[DFT-r2SCAN] orthorhombic Ti-Pd-Cu compound TiPdCu2 [No. 59]: average volume of titanium atoms by Bader partitioning = 9.6 Å^3, average volume of palladium atoms by Bader partitioning = 17.7 Å^3, average volume of copper atoms by Bader partitioning = 13.1 Å^3
[DFT-r2SCAN] MgZrPt2Zn2 [P-3m1]: average volume of magnesium atoms by Bader partitioning = 5.6 Å^3, average volume of zirconium atoms by Bader partitioning = 14.0 Å^3, average volume of platinum atoms by Bader partitioning = 26.0 Å^3, average volume of zinc atoms by Bader partitioning = 14.1 Å^3
[DFT-r2SCAN] orthorhombic Sc-Ta-Co compound Sc2TaCo3 [No. 65]: average volume of scandium atoms by Bader partitioning = 10.5 Å^3, average volume of tantalum atoms by Bader partitioning = 15.4 Å^3, average volume of cobalt atoms by Bader partitioning = 18.1 Å^3
[DFT-r2SCAN] CrMn4Ru [C2]: average volume of chromium atoms by Bader partitioning = 12.7 Å^3, average volume of manganese atoms by Bader partitioning = 12.8 Å^3, average volume of ruthenium atoms by Bader partitioning = 19.8 Å^3
[r2SCAN+rVV10] triclinic Na2Mg(SO3)2·2H2O [No. 2]: average volume of sodium atoms by Bader partitioning = 8.8 Å^3, average volume of magnesium atoms by Bader partitioning = 4.6 Å^3, average volume of hydrogen atoms by Bader partitioning = 1.5 Å^3, average volume of sulfur atoms by Bader partitioning = 14.3 Å^3, average volume of oxygen atoms by Bader partitioning = 16.2 Å^3
[DFT-r2SCAN] tetragonal V-Mo-Pd compound V5Mo4Pd [No. 123]: average volume of vanadium atoms by Bader partitioning = 10.7 Å^3, average volume of molybdenum atoms by Bader partitioning = 17.8 Å^3, average volume of palladium atoms by Bader partitioning = 19.0 Å^3
[r2SCAN+rVV10] monoclinic cesium lead selenide (Cs2Pb2Se3) [No. 15]: average volume of cesium atoms by Bader partitioning = 38.6 Å^3, average volume of lead atoms by Bader partitioning = 29.4 Å^3, average volume of selenium atoms by Bader partitioning = 38.8 Å^3
[DFT-r2SCAN] tetragonal Ru-Pd-Al compound RuPd4Al5 [No. 123]: average volume of ruthenium atoms by Bader partitioning = 22.9 Å^3, average volume of palladium atoms by Bader partitioning = 21.5 Å^3, average volume of aluminum atoms by Bader partitioning = 6.2 Å^3